When AgFe3Cr2S8 in Imm2 is calculated with DFT (r2SCAN), the density is 4.12 g/cm³, the energy above competing phases is 58 meV/atom, the cohesive energy is 4.03 eV/atom and the states at Fermi level is 0.27 per eV per atom.
When LiNiCrO4 in Imma is calculated with r²SCAN+U, the density is 4.47 g/cm³, the energy above competing phases is 70 meV/atom and the states at Fermi level is 0.24 per eV per atom.
We ran r²SCAN+rVV10 on Pb2ReO4F3 in Pmn2_1 and found that its density is 7.66 g/cm³ and its cohesive energy is 4.94 eV/atom.
When YNi4B4 in P42/nmc is calculated with DFT (r2SCAN), the density is 6.91 g/cm³, the cohesive energy is 5.73 eV/atom and the states at Fermi level is 0.603 per eV per atom.
When Na2MgF4 in Pbam is calculated with DFT (r2SCAN), the density is 2.97 g/cm³, the energy above competing phases is 12 meV/atom and the cohesive energy is 4.39 eV/atom.
We ran r²SCAN+U on NiCoMnO4 in Imma and found that its density is 5.50 g/cm³ and its energy above competing phases is -11 meV/atom.
We ran r²SCAN+U on MnFeNbO6 in R3 and found that its density is 4.87 g/cm³ and its energy above competing phases is 72 meV/atom.
When NiAs-type CoS in P63/mmc is calculated with DFT (r2SCAN), the density is 5.78 g/cm³, the energy above competing phases is 102 meV/atom, the cohesive energy is 4.21 eV/atom and the states at Fermi level is 0.52 per eV per atom. Measurements on it find a density of 5.95 g/cm³ and a cohesive energy of 805 kJ/mol (heats of formation).
When Tl3CoF6 in C2/m is calculated with r²SCAN+U, the density is 7.26 g/cm³ and the energy above competing phases is 41 meV/atom.
We ran hybrid DFT (HSE06) on Ba3Tm2O6 in Cmcm and found that its density is 7.06 g/cm³ and its energy above competing phases is 28 meV/atom.
We ran r²SCAN+rVV10 on YSiTe3 in P2_1/c and found that its density is 5.50 g/cm³ and its cohesive energy is 4.21 eV/atom.
We ran r²SCAN+rVV10 on AsSeBr in P3m1 and found that its density is 5.03 g/cm³, its energy above competing phases is 16 meV/atom and its cohesive energy is 2.70 eV/atom.
We ran DFT (PBE) on β-KSbP2Se6 and found that its density is 3.86 g/cm³, its energy above competing phases is -20 meV/atom and its cohesive energy is 3.00 eV/atom.
When KAuSe2 in P4/mbm is calculated with DFT (r2SCAN), the density is 5.86 g/cm³ and the cohesive energy is 3.04 eV/atom.
We ran DFT (PBEsol) on Ni4PdPt in C2/m and found that its density is 12.37 g/cm³ and its states at Fermi level is 1.57 per eV per atom.
We ran r²SCAN+rVV10 on CsNa2Cu2Cl7 in P2/c and found that its density is 3.19 g/cm³, its energy above competing phases is 62 meV/atom and its cohesive energy is 3.18 eV/atom.